Calculated properties

With PBEsol, we obtain for the band of the antisymmetric Si-C stretch of C bonded to four Si (mixed with the Si-Cl stretch of Cl bonded to Si; the lower in wavenumber of 2 such; one mode per cell) at the reacting site after the step SiH2Cl2(g) → SiH2Cl* + Cl* (at the two atoms of one dimer (bare Si and bare C)) on otherwise H-passivated Si(001)-(2×1) surface (lateral cell size 2.4 nm²) (remark: not checked against measurements; the product may have lower forms) a per-cell infrared absorption intensity for light polarized normal to the surface of 28 km/mol.
With binary-encounter-Bethe (BEB) theory on G0W0 levels//ωB97X-D3(BJ), we obtain for gaseous AsBr (name: arsenic monobromide) (remark: not checked against measurements) a total cross section for ionization by electron impact at 10 eV of 0.232 Å², a total cross section for ionization by electron impact at 12 eV of 0.829 Å², a total cross section for ionization by electron impact at 15 eV of 2.50 Å², a total cross section for ionization by electron impact at 20 eV of 4.70 Å², a total cross section for ionization by electron impact at 30 eV of 7.24 Å² and a total cross section for ionization by electron impact at 50 eV of 8.64 Å².
With HSE06, we obtain for a C atom occupying a W lattice site (C_W) in 2H-WS₂ (remark: a further charge may be stable) a maximum stable charge state, q_max of 0.00 e.
With r2SCAN+rVV10//rev-vdW-DF2, we obtain for CH₃CH* → CH₂CH* + H* on θ-CuAl₂(101) (Al/Cu-terminated) (remark: not checked against measurements) a surface reaction energy ΔE, each adsorbate in its own cell of -0.13 eV.
With r2SCAN+rVV10, we obtain for the reaction C2H5* → H* + C2H4(g) (β-hydride elimination; the group's β H atom goes to a surface Sb atom that is three or more bonds from its site) at two bonded surface atoms (Ga-C2H5 and bare Sb) on otherwise clean GaSb(110) (1.58 nm² cell) (remark: not checked against measurements) an activation energy of 1.82 eV and a backward barrier from the adsorbed products of 0.07 eV.
Calculations on an O atom (bonded to 2 In and 2 Zn; 3.13 Å from the defect) at an O vacancy (charge +2; the missing O was bonded to 2 In and 2 Zn; nearest metals Zn at 1.8 Å, In at 2.6 Å, Zn at 2.6 Å, In at 2.7 Å and In at 3.4 Å) in amorphous In-Ga-Zn-O (In:Ga:Zn = 2:1:3) with HSE06 on r2SCAN geometries (remark: such values missed their lab check; a learned potential made the glass; includes a lasting rearrangement of the glass) yield a nuclear quadrupole coupling constant C_Q of ¹⁷O of -1.70 MHz.
With HSE06-D3(BJ)//r2SCAN+rVV10, we obtain for the etch step *Zr + *OH + HBr(g) → *Zr-Br + H2O(g) (HBr turning OH into H2O; once the site has reacted with 1 HBr) on clean monoclinic ZrO₂(001) surface (periodic slab with a lateral area of 1.07 nm²) (remark: not checked against measurements; other bonds change too; the surface is metastable, as it has a lower form) an E_rxn (non-interacting products minus non-interacting reactants) of -0.28 eV, a reaction energy from separated reactants to adsorbed products of -1.62 eV and a desorption energy of the gas-phase product of 1.34 eV.
With HSE06, we obtain for In adatom on freestanding monolayer 1T-PtS₂ (remark: such sites, shapes and spins missed their lab check) a spin magnetic moment per supercell, charge state +1 of 0.0 Bohr magnetons, a nearest-neighbour In–S distance in charge state +1 of 3.10 Å, a vertical distance of In above the outermost atomic plane, charge +1 of 2.34 Å, a q_Bader(In), charge state +1 of 0.80 e, a spin magnetic moment per supercell, charge state 0 of 1 Bohr magnetons and a nearest-neighbour In–S distance in charge state 0 of 2.84 Å.
With r²SCAN, we obtain for a defect pair of a N self-interstitial and an In atom occupying a Ga lattice site (Nᵢ–In_Ga) in hexagonal GaN (overall spin moment 1 μB when the defect charge is +2, 2 μB when it is +1) (remark: the pair isn't bound at some charges; one charge would lose its carrier to a band; such energies were too low in their lab check) a vertical emission energy for radiative electron capture at charge state +2 of 1.62 eV and a vertical photoionisation energy for hole release from charge state +2 of 0.75 eV.
Calculations on a defect pair of a vacant As site and a N atom occupying an As lattice site (Va_As–N_As) in zinc-blende GaAs (overall spin moment 0 μB when the defect charge is +1, 1 μB when it is 0) with DD-r2SCAN (remark: one charge is never the lowest (negative U)) yield a charge-state transition level (+/0) referenced to the VBM of 0.75 eV and a charge-state transition level (+/0) under the CBM of 0.59 eV.
Calculations on a Si atom (bonded to 2 O at 1.62 to 1.79 Å and 2 C at 1.82 to 1.83 Å; 1.7 Å from the defect's centre; 0.8 Å into the 4H-SiC from the interface) at a C vacancy (charge +2; 0.8 Å into the 4H-SiC from the interface) in a stack of SiO₂/4H-SiC(112̄0) with PBEsol ΔSCF on HSE06 geometries (remark: atoms' shifts narrowly missed their lab check; one small model of the interface; atoms move off their sites; the frozen core made Si's shifts 12% too large in test molecules) yield a Si 2p CLS vs. the same atom with the defect absent of 2.24 eV, an initial-state contribution to the Si 2p core-level shift relative to the same atom without the defect of 2.10 eV and a screening part of the defect-induced Si 2p core-level shift (same atom, with vs. without the defect) of 0.14 eV.
With PBEsol, we obtain for Li hopping between interstitial positions in zinc-blende ZnS (F4̄3m) (path: the lowest for long-range travel, charge +1) (remark: not checked against measurements) a lowest principal value of the elastic dipole difference, saddle point minus orientation-averaged ground state (positive = expansive) of -1.0 eV, a middle principal value of the elastic dipole difference between the transition state and the orientational average of the ground state, positive for expansion of 1.7 eV and a largest eigenvalue of ΔPij = Pij(saddle) − ⟨Pij(ground state)⟩ averaged over orientations (positive for lattice expansion) of 1.7 eV.
With PBEsol, we obtain for the band of the O-H stretch of hydrogen-bonded OH bonded to two Hf (2 modes per cell) at the reacting site before the step O-H* + Si(nPr)Cl3 → O-Si(nPr)Cl2* + HCl on hydroxylated monoclinic HfO2(-111), with 2.3 terminal OH and 2.3 bridging OH per nm² (1.3 nm² cell) (remark: not checked against measurements; rough, from few k-points) an absolute IR intensity A per cell (E ∥ surface, both directions summed) of 5000 km/mol.
With r2SCAN+rVV10, we obtain for the reaction O-H* + O-Cu(dmap)* → (O)2Cu* + Hdmap (later ligand exchange; following O-H* + Cu(dmap)2 → O-Cu(dmap)* + Hdmap; the grafted Cu is bonded to one O of the surface; dmap = 1-dimethylamino-2-propoxo) on amorphous SiO2 with 4.1 OH per nm² (1.45 nm² cell) (remark: not checked against measurements; may be largely strain; one patch of a glass that a learned potential made) a reaction energy ΔEr to the isolated products of 2.58 eV, an energy change of reaction up to the adsorbed products of -0.26 eV and a desorption energy of the gaseous product of 2.83 eV.
Calculations on an O atom (bonded to 4 In at 2.20 to 2.23 Å) in amorphous In-Ga oxide (In:Ga = 2:1) (defect-free, quenched sample 6) with LAK on r2SCAN geometries (remark: such values missed their lab check; a learned potential made the glass; the sign means little, as η is near 1) yield a nuclear quadrupole coupling constant C_Q of ¹⁷O of -3.13 MHz.
Calculations on the reaction NH* → H* + N* on Al/Ru-terminated RuAl(110) with rev-vdW-DF2 (remark: not checked against measurements) yield a surface reaction energy ΔE, each adsorbate in its own cell of -0.15 eV.